First-principles data

crystal; space group; system; method; computed band gap [eV]
(010) monoclinic UNa2O3 surface; C2/m; 10.2 Å slab; HSE06; 0.95
YRu4As10P2; P1; -; GGA-PBEsol; 0.00
Ta2MoN3; Pmc21; -; HISS; 0.00
Ba3ScAlO6; Cmcm; -; r²SCAN0; 4.04
(100) tetragonal ZnNbTi2 surface; I4/mmm; 7.9 Å slab; GGA-PBEsol; 0.00
(100) tetragonal V2WO6 surface; P42/mnm; 4.6 Å slab; HSE06; 2.33
(11-20) trigonal K3Cl2I surface; P-3m1; 11.4 Å slab; r²SCAN+D3(BJ); 4.32
V9Cu; Cmmm; (010) surface, 4.0 Å film; HSE06; 0.00
(11-20) rhombohedral YLi2RbCl6 surface; R-3; 13.0 Å slab; HSE06; 6.11
(010) triclinic Sn2In2Ag5 surface; P-1; 5.1 Å slab; HISS; 0.00
(11-20) rhombohedral AlIn2ScN4 surface; R3m; 6.3 Å slab; HSE06; 0.56
orthorhombic Zr2TeSe; Amm2; -; HSE06; 0.00
Mn3Fe; P63/mmc; -; HSE06; 0.00
trigonal Rb3Te2Se; P3; -; HSE06; 1.37
orthorhombic SrBa2Cl6; Immm; -; r²SCAN; 5.96
Cu5Rh; -; thin (010)-oriented layer, roughly 7 Å in thickness, outermost Cu sites occupied by Pt; HSE06; 0.00
tetragonal Mo8Ta; I4/mmm; -; HSE06; 0.00
orthorhombic SnPb5Se6; Amm2; 2D sheet, 1-layer; HSE06; 1.71
(100) tetragonal CrMo8 surface; I4/mmm; 9.3 Å slab; HSEsol; 0.00
orthorhombic AuFrSe; Cmcm; -; HSE06; 2.37
Sc2PdAu; P4/mmm; (110) surface, 7.0 Å film; HISS; 0.00
(001) orthorhombic HgCdTe2 surface; Pnma; 6.0 Å slab; HSE06; 1.21
MoNb4; -; thin (110)-oriented layer, roughly 10 Å in thickness, corresponding to a {310} face of the cubic parent; r²SCAN; 0.00
AgBi2O3F; P21/m; -; HSE06; 2.86